DD-r2SCANH with spin-orbit coupling gives cesium hexafluorotitanate (space group #225) a calculated bandgap energy of 11.32 eV.
HSE06 predicts that Cs2BiCuCl6 (space group #166) has a calculated smallest valence-to-conduction band separation at the same k-point of 2.87 eV.
r2SCAN predicts that TiRuOsGe (space group #216) has a calculated bandgap energy of 0.05 eV.
r2SCAN gives PbZn2O4 (space group #227) a bulk modulus of 156 GPa.